Simulation summary

Ag2Zn2F7(1 1 0) slab (space group Fd-3m, #227), outermost layer half a plane of AgZn, subsurface 2 F | r²SCAN | out-of-plane displacement of outer silver atoms (positive away from the slab centre): 0.43 Å | out-of-plane displacement of outer zinc atoms (positive away from the slab centre): -0.13 Å
Sc2CoAl8 (space group P4/mmm), (113) surface, ending in 2 Al over ScAl | r²SCAN | out-of-plane displacement of outer aluminum atoms (positive away from the slab centre): 0.06 Å
C8H10BaN2O7(1 1 -1) slab (space group C2/c, #15), outermost layer H2O (out of CH4O2N), subsurface CH, C (out of CO), O (out of CO), H, BaCO, CH2ON (out of CH4O2N) and CON | r2SCAN+rVV10 | out-of-plane displacement of outer hydrogen atoms (positive away from the slab centre): 0.16 Å | out-of-plane displacement of outer oxygen atoms (positive away from the slab centre): -0.08 Å
tetragonal YSi2(1 0 3) slab, outermost layer Si, subsurface YSi | r²SCAN | out-of-plane displacement of outer silicon atoms (positive away from the slab centre): -0.13 Å